Computed values

When metal–ligand bond scission on Ir(111) (Ir(cyclo[CCHCHCHCH])(cod)* → Ir(cod)* + cyclo[CCHCHCHCH]*) (cod: 1,5-cyclooctadiene) is calculated with rev-vdW-DF2 (remark: the saddle has no imaginary mode on a rigid slab), the Ir-C bond length in the transition state (breaking bond) is 2.81 Å, the net adsorbate charge at the transition state from Bader analysis is 0.07 e and the zero-point energy contribution to the forward activation barrier is -0.06 eV. When CH₂N adsorbed at the Al-terminated γ-TiAl(110) surface is calculated with rev-vdW-DF2 (remark: this method missed its lab check), the ΔE_f (vs. CH₄(g), NH₃(g), H₂(g)) is 0.30 eV. When SiH2I adsorbed on Si-terminated PtSi(011) (axes b < a < c) is calculated with r2SCAN+rVV10//rev-vdW-DF2 (remark: the same calculation in rev-vdW-DF2 missed its lab check), the ΔE_f (vs. SiH₄(g), HI(g), H₂(g)) is -1.99 eV. We ran r2SCAN+rVV10 on a free-standing (100) slab of polar orthorhombic (Pca21) ZrO₂ with 4 cation layers (polar along c, each face carrying 2 H₂O per 26 Å² surface cell) (remark: not checked against measurements) and found that its Δd_1,2/d_bulk (cation layers counted from the surface, average of both surfaces) is 1.0 % and its Δd_2,3/d_bulk (cation layers counted from the surface, average of both surfaces) is 0.5 %. We ran rev-vdW-DF2//r2SCAN+rVV10 on the reaction Si2H6(g) → Si2H5* + H* (dissociative adsorption; Si2H5 goes to the Ge atom and H to the Si atom) at the two atoms of one dimer (bare Si and bare Ge) on hydrogen-passivated (2×1) reconstruction of the silicon (001) surface, outside the reaction site (periodic surface cell, 2.36 nm²) (remark: r2SCAN+rVV10 missed its lab check on barriers) and found that its energy barrier measured from the adsorbed state is 0.29 eV, its apparent barrier referenced to separated reactants is -0.16 eV, its reverse reaction barrier is 1.85 eV and its max(E_j − E_i) over all states i and later states j of the reaction path is 0.29 eV. When (Y, F) co-doped anatase TiO₂ (1 Y_Ti + 1 F_O in 8 f.u.) (energetically most favorable arrangement found, no external stress, Cm space group, axes of the anatase parent cell with a ≤ b) is calculated with PBEsol on r2SCAN+rVV10 geometries (remark: this method missed its lab check; functionals give different space groups), the electronic contribution to the permittivity along a is 5.75, the relative permittivity at optical frequencies for E ∥ b is 6.25 and the ε_∞ along c is 5.65. We ran rev-vdW-DF2 with HSE06 band edges on interstitial Al (Alᵢ) in alpha-quartz silica [No. 154] (μ_i = μ_i(pure element) for every species) (remark: a lower state may be missing; not checked against measurements) and found that its ΔH_f (E_F = E_VBM + E_g/2) is 1.91 eV and its favoured charge state with the Fermi energy at the middle of the band gap is 1 e. When a Ga atom (bonded to 4 O; 3.44 Å from the defect) at interstitial H (charge +1; as a hydroxyl; nearest metals Zn at 2.3 Å, Ga at 2.4 Å, Zn at 2.8 Å, Zn at 2.9 Å and Zn at 3.1 Å) in low-density amorphous InGaZnO₄ (5.53 g/cm³) is calculated with r2SCAN (remark: such values missed their lab check; a learned potential made the glass), the ⁷¹Ga quadrupole coupling constant (C_Q) is 21.4 MHz and the quadrupolar asymmetry is 0.35. We ran HSE06 on interstitial Cr (Crᵢ) in rhombohedral bismuth telluride [No. 166] (μ_i = μ_i(pure element) for every species) (remark: a lower state may be missing; a hybrid suits this metal reservoir poorly; not checked against measurements) and found that its ΔH_f (E_F = E_VBM + E_g/2) is -0.06 eV, its favoured charge state with the Fermi energy at the middle of the band gap is 2 e, its E_form at the VBM (q = +2) is -0.90 eV and its E_form at the VBM (q = +1) is -0.44 eV. We ran LDA on (Zn, Ti)-codoped w-AlN with Zn on 16.7% and Ti on 16.7% of cation sites ((0001) film, -3% epitaxial strain, one Al₃₂Zn₈Ti₈N₄₈ SQS supercell) (remark: not checked against measurements) and found that its longitudinal wave velocity along the c axis at constant electric displacement is 9.70 km/s. When Mo_4 cluster supported on a WSe₂ monolayer is calculated with r2SCAN+rVV10 (remark: this method missed its lab check; reactions weren't searched for, so a lower one may exist), the energy difference E(surface bonds broken) − E(lowest intact form) is -3.56 eV. When the gas-phase reaction HfCl4 + Si(OH)2(OSiH3)2 → Hf(OSi(OH)(OSiH3)2)Cl3 + HCl (second reactant: a molecular model of a geminal silanol; surface modeled: silica) is calculated with ωB97M-V//ωB97X-D3(BJ) (remark: not checked against measurements; the new group bends back onto the metal, which a surface may not allow), the ΔH_rxn at 298 K is -19.6 kJ mol⁻¹, the ΔG_r at 1 bar and 100 °C is -3.7 kJ mol⁻¹, the ΔG_r at 1 bar and 200 °C is 1.2 kJ mol⁻¹, the ΔG_r at 1 bar and 300 °C is 6.1 kJ mol⁻¹ and the ΔG_r at 1 bar and 400 °C is 11.0 kJ mol⁻¹.